First-principles data

With LAK on r²SCAN geometries, we obtain for a Ga atom (bonded to 4 O; 3.16 Å from the defect) at an O vacancy (charge +2; the missing O was bonded to 1 In, 1 Ga and 1 Zn; nearest metals Ga at 2.3 Å, In at 2.5 Å, Zn at 2.7 Å, Ga at 2.7 Å and Ga at 3.2 Å) in amorphous InGaZnO4 (remark: such values missed their lab check; a learned potential made the glass) a ⁷¹Ga quadrupole coupling C_Q (eQV_zz/h) of -20.2 MHz. With r2SCAN meta-GGA, we obtain for a Ga atom (bonded to 5 O; 3.89 Å from the defect) at an O vacancy holding one H (charge +1; as H on metal; the missing O was bonded to 3 Ga; nearest metals Ga at 1.8 Å, Ga at 1.9 Å, Ga at 2.4 Å, Ga at 3.3 Å and Ga at 3.6 Å) in amorphous Ga2O3 (a-Ga2O3) (remark: such values missed their lab check; a learned potential made the glass) a ⁷¹Ga quadrupole coupling C_Q (eQV_zz/h) of -17.4 MHz and a η (EFG) of 0.79. With LAK on r²SCAN geometries, we obtain for a Ga atom (bonded to 5 O; 3.89 Å from the defect) at an O vacancy holding one H (charge -1; as H on metal; the missing O was bonded to 2 Ga and 2 Zn; nearest metals Ga at 1.4 Å, Ga at 1.7 Å, Ga at 2.1 Å, Ga at 3.0 Å and Ga at 3.6 Å) in non-crystalline Ga-Zn oxide of metal composition Ga:Zn = 5:1 (remark: such values missed their lab check; a learned potential made the glass; metals trap two of the electrons, and in HSE06 such forms are almost never as stable as charge +1) a ⁷¹Ga quadrupole coupling C_Q (eQV_zz/h) of 13.6 MHz. With HSE06 on r²SCAN geometries, we obtain for a Ga atom (bonded to 5 O; 3.11 Å from the defect) at an O vacancy holding one H (charge +1; as H on metal; the missing O was bonded to 3 Ga; nearest metals Ga at 1.7 Å, Ga at 1.9 Å, Ga at 2.0 Å, Zn at 3.5 Å and Zn at 3.5 Å) in In-Ga-Zn oxide (amorphous, 1:3:2 metal atomic ratio) (remark: such values missed their lab check; a learned potential made the glass) a ⁷¹Ga quadrupole coupling C_Q (eQV_zz/h) of 32.4 MHz. With HSE06 on r²SCAN geometries, we obtain for a Ga atom (bonded to 4 O; 2.84 Å from the defect) at interstitial H (charge -1; as H on metal; nearest metals In at 1.9 Å, In at 1.9 Å, Ga at 2.8 Å, Ga at 2.9 Å and In at 3.2 Å) in amorphous In-Ga-Zn oxide (In:Ga:Zn = 4:2:3) (remark: such values missed their lab check; a learned potential made the glass; usually not the lowest form at this charge) a ⁷¹Ga quadrupole coupling C_Q (eQV_zz/h) of -18.5 MHz.